Simulation summary

Ga₂YSi₂ [P-3m1] | PET-OMat-S (machine-learned potential) | lowest optical phonon at the zone centre (negative if imaginary): 96.97 cm⁻¹
Cs3Li3P2 [R-3m] | evGW@r2SCAN | calculated band gap: 2.7 eV